First-principles data

compound, symmetry, functional, cell volume per atom [Å³/atom]
Bi₂S₂Te, No. 12, r2SCAN+D3(BJ), 28.9
BeCd₃Te₄, No. 121, PBEsol, 30.6
NbB2, P63/mmc, r2SCAN-L, 9.9
ZrPbO₄, No. 109, HSE06, 13.3